DFT results

1. MgV3O9 (space group C2/c): r2SCAN computed band gap after filling with lithium 0.45 eV